When PbK₂Br₄ (C2/m) is calculated with DFT (PBEsol), the mean electron effective mass is 0.59 m_e.
We ran DFT (PBEsol) on InZnPS (R3m) and found that its mean electron effective mass is 0.11 m_e.
We ran GLLB-SC on SnSrSe₂ (R3̄m) and found that its mean electron effective mass is 0.26 m_e.
We ran SCAN on NaBTiO₄ (I4̄) and found that its mean electron effective mass is 4.41 m_e.